A Ga atom (bonded to 4 O at 1.83 to 1.87 Å) in amorphous InGaZnO4 of low density (4.75 g/cm³) (defect-free, quenched sample 7) was studied in LAK on r2SCAN geometries (remark: such values missed their lab check; a learned potential made the glass), where its C_Q(⁷¹Ga) equals 12.4 MHz. Within DFT-r2SCAN, a Ga atom (bonded to 5 O; 3.59 Å from the defect) at an O vacancy (charge +2; the missing O was bonded to 1 In, 1 Ga and 1 Zn; nearest metals Zn at 2.0 Å, Ga at 2.5 Å, In at 2.5 Å, Zn at 3.2 Å and Ga at 3.6 Å) in amorphous phase of In-Ga-Zn-O with 4:2:3 cation stoichiometry (remark: such values missed their lab check; a learned potential made the glass) is found to have a C_Q(⁷¹Ga) of 19.5 MHz and an asymmetry parameter η of the electric field gradient tensor of 0.62. Within HSE06 on r2SCAN geometries, a Ga atom (with a share of the trapped electrons; neighbours O at 1.86, 1.90 and 1.93 Å; nearest metal Ga at 2.80 Å; 1.54 Å from the defect) at an O vacancy (charge 0; the missing O was bonded to 2 Ga and 2 Zn; nearest metals Ga at 1.5 Å, Ga at 1.7 Å, Zn at 2.5 Å, Zn at 2.6 Å and Ga at 3.3 Å) in gallium zinc oxide (amorphous, 5 Ga per 1 Zn) (remark: such values missed their lab check; a learned potential made the glass; the sign means little, as η is near 1) is found to have a C_Q(⁷¹Ga) of -12.1 MHz and an asymmetry parameter η of the electric field gradient tensor of 0.88. A Ga atom (bonded to 4 O; 2.44 Å from the defect) at interstitial H (charge +1; as a hydroxyl; nearest metals Ga at 2.4 Å, Ga at 2.4 Å, Ga at 2.7 Å, Ga at 2.7 Å and Ga at 2.7 Å) in Ga2O3 (amorphous) was studied in DFT-r2SCAN (remark: such values missed their lab check; a learned potential made the glass; the sign means little, as η is near 1), where its C_Q(⁷¹Ga) equals -9.4 MHz and its asymmetry parameter η of the electric field gradient tensor equals 0.99. Within HSE06 on r2SCAN geometries, a Ga atom (bonded to 4 O; 3.95 Å from the defect) at interstitial H (charge -1; as a hydroxyl; nearest metals Ga at 2.4 Å, In at 2.7 Å, In at 2.8 Å, In at 2.8 Å and In at 3.2 Å) in indium gallium oxide (amorphous, 2 In per 1 Ga) (remark: such values missed their lab check; a learned potential made the glass; it may ionize in a larger cell; metals trap two of the electrons, and in HSE06 such forms are almost never as stable as charge +1) is found to have a C_Q(⁷¹Ga) of 14.9 MHz. A Ga atom (with a share of the trapped electrons; neighbours O at 1.85, 1.90 and 1.93 Å; nearest metal Ga at 2.47 Å; 1.4 Å from the defect) at an O vacancy (charge 0; the missing O was bonded to 2 Ga and 1 Zn; nearest metals Ga at 1.4 Å, Ga at 1.4 Å, Zn at 2.1 Å, In at 3.1 Å and Zn at 3.2 Å) in amorphous phase of In-Ga-Zn-O with 1:1:2 cation stoichiometry was studied in DFT-r2SCAN (remark: such values missed their lab check; a learned potential made the glass), where its C_Q(⁷¹Ga) equals -19.0 MHz and its asymmetry parameter η of the electric field gradient tensor equals 0.29. Within LAK on r2SCAN geometries, a Ga atom (bonded to 6 O; to 5 O without the defect; 2.63 Å from the defect) at interstitial H (charge -1; as a hydroxyl; nearest metals In at 2.6 Å, Ga at 2.6 Å, In at 2.8 Å, In at 2.8 Å and In at 3.1 Å) in amorphous In-Ga oxide (In:Ga = 3:1) (remark: such values missed their lab check; a learned potential made the glass; it may ionize in a larger cell; metals trap two of the electrons, and in HSE06 such forms are almost never as stable as charge +1; includes a lasting rearrangement of the glass) is found to have a C_Q(⁷¹Ga) of 12.8 MHz. A Ga atom (bonded to 4 O; 2.50 Å from the defect) at interstitial H (charge -1; as a hydroxyl; nearest metals Ga at 2.4 Å, Ga at 2.5 Å, Ga at 2.5 Å, Ga at 2.7 Å and In at 3.3 Å) in amorphous In-Ga-Zn oxide (In:Ga:Zn = 1:3:2) was studied in HSE06 on r2SCAN geometries (remark: such values missed their lab check; a learned potential made the glass; it may ionize in a larger cell; metals trap two of the electrons, and in HSE06 such forms are almost never as stable as charge +1), where its C_Q(⁷¹Ga) equals 15.8 MHz.